- Bi4STe2 (R-3m, No. 166): optB86b-vdW formation enthalpy -0.21 eV/atom
- K3NbO7W (Pnnm, No. 58): r²SCAN+rVV10 formation enthalpy -2.55 eV/atom
- Cs2TlBiF6 (Fm-3m): r2SCAN meta-GGA formation enthalpy -2.60 eV/atom
- LiNaSe3Ti (Cm, No. 8): r2SCAN meta-GGA formation enthalpy -1.33 eV/atom
- CaMgCu2Ge2 (P4/nmm): GGA-PBEsol formation enthalpy -0.34 eV/atom
- barium hydroxybromide (P6_3mc, No. 186): r2SCAN meta-GGA formation enthalpy -2.20 eV/atom
- AlRbSe2 (C2/c, No. 15): r²SCAN+rVV10 formation enthalpy -1.34 eV/atom
- CsO8Re2Tl (R-3, No. 148): r²SCAN+rVV10 formation enthalpy -1.81 eV/atom
- chalcopyrite copper gallium sulfide: r²SCAN+rVV10 formation enthalpy -0.71 eV/atom
- Li6HgBi (R-3m): r²SCAN+rVV10 formation enthalpy -0.42 eV/atom
- Ta6NbAl (Pm-3): r2SCAN meta-GGA formation enthalpy -0.08 eV/atom
- CaMgSi (F-43m): r²SCAN+rVV10 formation enthalpy -0.41 eV/atom